Simulation summary

| compound | method | remark | E(substitutional Al) − E(most stable Al state there) [eV] | ΔE(Al_Ru–V_Ru) vs. the lowest-energy Al configuration there [eV] | energy of interstitial or interstitialcy Al above the most favourable Al configuration there [eV] |
|---|---|---|---|---|---|
| Al diffusion along the Σ7 (21-30)[0001] symmetric tilt grain boundary in hcp Ru | r2SCAN | this method missed its lab check | 0.00 | 0.83 | 1.41 |